Computed values

| Formula | System | Method | Remark | Shortest Si–O bond length [angstrom] | Longest Si–O bond [angstrom] | Surface–adsorbate Si–N bond length [angstrom] |
|---|---|---|---|---|---|---|
| α-cristobalite SiO2(101) with 4.9 F per nm² | surface Si atom (bonded to 3 O, and to N of the adsorbate; 1.8 Å below the adsorbate-free surface's top heavy atom) beside reacted ZrCp(NMe2)3 (split into C9H17FN2Zr (with F from the slab, with no bond to the surface) and C2H6N (on Si)), coverage 0.61 per nm² | r2SCAN+rVV10 | other products may be lower | 1.62 | 1.64 | 1.68 |